Calculated properties

According to RPBE//rev-vdW-DF2, the reaction CHC* → CH* + C* on Mo(111) (remark: not checked against measurements) has a ΔrE for separately adsorbed species of 0.44 eV.
At the r2SCAN+rVV10 level, the reaction O-H* + (O)2WF4* → (O)3WF3* + HF (later ligand exchange; following O-H* + WF6 → O-WF5* + HF and then O-H* + O-WF5* → (O)2WF4* + HF; the grafted W is bonded to two O of the surface) on amorphous SiO2 with 4.1 OH per nm² (1.45 nm² cell) (remark: not checked against measurements; may be largely strain; one patch of a glass that a learned potential made) shows an E_rxn to fully separated products of 1.15 eV and an energy of reaction to the adsorbed products (desorption not included) of 1.91 eV.
According to RPBE//rev-vdW-DF2, NH3* → NH2* + H* on Ru(10-15) already carrying 8.9 × 10¹⁴ O adatoms/cm² (A = 1.35 nm²) (remark: not checked against measurements; the layer rearranges into a higher form than its reference, and a lower one may exist; the search may have missed a lower arrangement of the layer) has a ΔrE for separately adsorbed species of 0.45 eV.
According to optB88-vdW//rev-vdW-DF2, cyclo[CCH(O)CH2CH2CCHCH2CH]* + O* → cyclo[CCH(O)CH2CH2CCHCHCH]* + OH* on Rh(211) (remark: not checked against measurements) has a ΔrE for separately adsorbed species of -0.71 eV.
At the optB88-vdW//rev-vdW-DF2 level, the bond scission of adsorbed Ti(CH3)2Cl2 that gives Ti(CH3)Cl2* and CH3* on the Al-terminated (110) surface of Al3Ti (remark: this method puts whole depositions too far uphill) shows a ΔrE for separately adsorbed species of 0.29 eV.
At the optB88-vdW//r2SCAN+rVV10 level, the reaction N-H* + AsH3 → N-AsH2* + H2 on amorphous Si3N4 with 4.3 NH2 and 4.3 NH per nm² (1.16 nm² cell) (remark: not checked against measurements; its edge-sharing tetrahedra may be unusually reactive; one patch of a glass that a learned potential made; the slab has a lower form) shows an adsorbed-product state energy with respect to the isolated reactants of 0.13 eV, an overall reaction energy, separated reactants to separated products of 0.26 eV and a desorption energy of the gaseous by-product of 0.13 eV.